Computed values

## Cu5O4F [Pma2]
r²SCAN results
magnetization M: 0.00 Bohr magnetons per atom

## molybdenum platinum phosphide (MoPt3P5) [P-3, trigonal]
r2SCAN+rVV10 results
volume per atom: 16.1 Å^3/atom

## Ba2Sb2Te3 [R-3m, rhombohedral]
rev-vdW-DF2 results
magnetization M: 0.00 Bohr magnetons per atom

## calcium vanadium phosphide (Ca5VP4) [P2_1/m, monoclinic]
r²SCAN results
enthalpy of formation: -1.16 eV/atom

## Li5BO4 [Pbca, orthorhombic]
r²SCAN results
incompressibility: 91 GPa

## MnTeO3 (manganese tellurite) [Pnma, orthorhombic]
r2SCAN+U with spin-orbit coupling results
canting angle: 0.70 degrees
weak ferromagnetic moment per magnetic atom: 0.059 μB

## Hf3GeC2 [P6_3/mmc, hexagonal]
revTPSS results
ρ: 12.01 g/cm3
total density of states (TDOS) at EF: 0.26 per eV per atom

## Li2In3Bi3 intermetallic [R3m, rhombohedral]
r²SCAN results
ρ: 6.40 g/cm3
signed distance to the hull of all other phases (positive above): 18 meV per atom
atomisation energy per atom: 2.39 eV/atom
total density of states (TDOS) at EF: 0.05 per eV per atom

## HfMn7Co16Si8 [Fm-3m]
r²SCAN results
volume per atom: 11.2 Å^3/atom

## molybdenum cobalt phosphide (Mo3CoP4) [P6_3/mmc, hexagonal]
r2SCAN+rVV10 results
ρ: 7.15 g/cm3
signed distance to the hull of all other phases (positive above): 0 meV per atom
atomisation energy per atom: 5.33 eV/atom
total density of states (TDOS) at EF: 0.32 per eV per atom

## vanadium nickel copper silicide (V2NiCuSi2) [Pmn2_1, orthorhombic]
r²SCAN results
ρ: 6.27 g/cm3
signed distance to the hull of all other phases (positive above): 37 meV per atom
atomisation energy per atom: 5.00 eV/atom
total density of states (TDOS) at EF: 0.51 per eV per atom

## zinc iron aluminum telluride (ZnFeAl2Te6) [P2, monoclinic]
r2SCAN+rVV10 results
enthalpy of formation: -0.35 eV/atom

## indium rhodium titanium oxide (InRhTiO5) [P2_1/c, monoclinic]
r²SCAN results
enthalpy of formation: -2.07 eV/atom

## Sn3Bi2 intermetallic [R-3m, rhombohedral]
r2SCAN+rVV10 results
magnetization M: 0.00 Bohr magnetons per atom

## cobalt beryllium silicide (Co6BeSi12) [C2/m, monoclinic], double counting: fixed, bands: r2scan, kelvin: 600
r2SCAN+DMFT at 600 K with a fixed double counting results
spectral weight on magnetic ions normalised to the total at the poorer edge of the DMFT energy gap, assigned 0 if there is no gap or a broad band sets it: 0.00 %

## VTi2TeSe4 [P3, trigonal]
r2SCAN+rVV10 results
volume per atom: 21.8 Å^3/atom